Calculated properties

Measurements on In2O3 (R-3c) find a formation enthalpy of -925.92 kJ/mol (α, 298 K). We ran HSE on corundum-type In2O3 (space group R-3c) and found that its ΔE_f is -1.7 eV atom⁻¹.